Calculated properties

Within transition-state theory on PBEsol, a single Pt atom adsorbed at a close-packed step of Ta(110) (remark: the same calculation in r2SCAN+rVV10 missed its lab check on barriers) is found to have a hop frequency per pathway along the bottom of the step at 25 °C of 28 s⁻¹, a hop frequency per pathway along the bottom of the step at 100 °C of 4100 s⁻¹, a hop frequency per pathway along the bottom of the step at 250 °C of 1.2e+06 s⁻¹ and a hop frequency per pathway along the bottom of the step at 400 °C of 2.8e+07 s⁻¹.